Task: estimate the DFT (r2SCAN) result for cubic HfZn (space group Pm-3m).
Answer: ρ 11.48 g/cm^3, energy above the lowest-energy combination of other phases 11 meV/atom, atomization energy per atom 4.15 eV per atom and density of states at the Fermi level 0.23 per eV per atom